DFT results

According to vdW-DF-cx, AlGa3N4 (space group Pc) has a harmonic mean of the directional hole effective masses of 0.469 m₀.

According to GFN1-xTB (tight binding), W4S5Se3 (space group P3m1) (-3% biaxial strain in the (0001) plane) (remark: doubtful) has a harmonic mean of the directional hole effective masses of 0.931 m₀.

At the PBE level, monoclinic Cd$_4$SbB$_3$O$_{10}$ (space group Cm, #8) (-3% (010) biaxial strain, out-of-plane dimension fixed) (remark: doubtful) shows a harmonic mean of the directional hole effective masses of 2.551 m₀ and an energy relative to the unstrained structure of 16.07 meV atom⁻¹.

At the PBEsol level, trigonal ZrSiC$_2$ (space group P3m1, #156) shows a harmonic mean of the directional hole effective masses of 0.236 m₀.

According to PBEsol, cubic BaTiO3 (space group Pm-3m) (+2% uniaxial strain along [111], other dimensions held) (remark: doubtful) has a harmonic mean of the directional hole effective masses of 1.153 m₀.

At the PBE level, orthorhombic CdZn$_3$O$_4$ (space group Amm2, #38) (remark: doubtful: the gap is so narrow that the bands may be inverted) shows a harmonic mean of the directional hole effective masses of 0.181 m₀.

At the PBEsol level, rhombohedral La$_2$ScAlO$_6$ (space group R$\bar{3}$, #148) (remark: doubtful) shows a harmonic mean of the directional hole effective masses of 0.996 m₀.

At the r2SCAN level, anatase titanium(IV) oxide (-3% (100) biaxial strain, out-of-plane dimension fixed) shows a harmonic mean of the directional hole effective masses of 1.422 m₀, an energy relative to the unstrained structure of 30.84 meV atom⁻¹ and a mean biaxial stress (tension positive) of -15.57 GPa. Experiment gives unstrained TiO2 (anatase, I41/amd) a hole mass of 0.8 m_e.

At the r2SCAN+rVV10 level, tetragonal Li$_2$CaGeO$_4$ (lithium calcium germanate) (space group I$\bar{4}$2m, #121) shows a harmonic mean of the directional hole effective masses of 2.101 m₀.

According to optB88-vdW, Rb2KInF6 (space group Fm-3m) has a harmonic mean of the directional hole effective masses of 2.163 m₀.

According to PBE+U+D3(BJ), trigonal Cu$_2$InScO$_4$ (space group P$\bar{3}$m1, #164) (remark: doubtful) has a harmonic mean of the directional hole effective masses of 1.951 m₀.

At the PBE level, ilmenite-type MnNiO3 (space group R-3) (remark: not the ground state; doubtful: the gap is so narrow that the bands may be inverted) shows a harmonic mean of the directional hole effective masses of 1.568 m₀.

At the GFN1-xTB (tight binding) level, monoclinic GeSi$_5$N$_8$ (space group Pm, #6) (+1% strain applied along the [100] axis) shows a harmonic mean of the directional hole effective masses of 1.851 m₀, an energy relative to the unstrained structure of 0.721 meV atom⁻¹ and an applied uniaxial stress (σ > 0 for tension) of 2.017 GPa.

At the optB88-vdW level, orthorhombic In$_5$ScN$_6$ (space group Pmm2, #25) shows a harmonic mean of the directional hole effective masses of 0.184 m₀.

At the LDA level, orthorhombic Pb$_2$ScTaS$_6$ (space group Pmma, #51) shows a harmonic mean of the directional hole effective masses of 0.843 m₀.

At the PBE+SOC level, cubic RbCdF3 (space group Pm-3m) (remark: doubtful) shows a harmonic mean of the directional hole effective masses of 1.041 m₀.